Calculated properties

Within optB88-vdW, CaSn2S3 (No. 139) is found to have a lowest optical phonon at the zone centre (negative if imaginary) of 55.71 cm⁻¹.
Within PET-MAD-S 1.6+D3(BJ) (machine-learned potential), TiP2S6 (No. 146) is found to have a lowest optical phonon at the zone centre (negative if imaginary) of 109.2 cm⁻¹.
Within PBEsol, In2Al3Sb5 (No. 119) is found to have a lowest optical phonon at the zone centre (negative if imaginary) of 36.27 cm⁻¹.
Within r2SCAN, Fe2MnGeN (No. 140) (remark: not the ground state; doubtful) is found to have a lowest optical phonon at the zone centre (negative if imaginary) of 94.70 cm⁻¹.
FeAsO4 (No. 31) was studied in MACE-MPA-0 (machine-learned potential) (remark: not the ground state), where its lowest optical phonon at the zone centre (negative if imaginary) equals 100.2 cm⁻¹.
Within PBEsol, HfTa2C2 (No. 71) is found to have a lowest optical phonon at the zone centre (negative if imaginary) of 122.2 cm⁻¹.
Sc3Rh2Al (No. 123) was studied in PET-OMAD-S (machine-learned potential), where its lowest optical phonon at the zone centre (negative if imaginary) equals 101.4 cm⁻¹.
Within MACE-MPA-0 (machine-learned potential), CaNi4Sn6 (No. 121) is found to have a lowest optical phonon at the zone centre (negative if imaginary) of 47.27 cm⁻¹.
CaPdGe (No. 14) was studied in PET-MAD-S 1.6 (machine-learned potential), where its lowest optical phonon at the zone centre (negative if imaginary) equals 58.32 cm⁻¹.
Within PBEsol, Co2NiCu3 (No. 156) is found to have a lowest optical phonon at the zone centre (negative if imaginary) of 62.77 cm⁻¹.
In4GaAs4Sb (No. 119) was studied in MACE-MPA-0 (machine-learned potential), where its lowest optical phonon at the zone centre (negative if imaginary) equals 39.73 cm⁻¹.
Within PET-OMat-S (machine-learned potential), VZnGa2 (No. 119) is found to have a lowest optical phonon at the zone centre (negative if imaginary) of 110.8 cm⁻¹.
Within MACE-MPA-0 (machine-learned potential), La2YNi (No. 62) is found to have a lowest optical phonon at the zone centre (negative if imaginary) of 43.13 cm⁻¹.
Within PBEsol, BaRu2O6 (No. 55) is found to have a lowest optical phonon at the zone centre (negative if imaginary) of 53.65 cm⁻¹.
Ga5PSb4 (No. 44) was studied in PET-MAD-S 1.6 (machine-learned potential), where its lowest optical phonon at the zone centre (negative if imaginary) equals 52.69 cm⁻¹.
Within PBEsol, Cd2Zn3SSe4 (No. 5) is found to have a lowest optical phonon at the zone centre (negative if imaginary) of 57.29 cm⁻¹.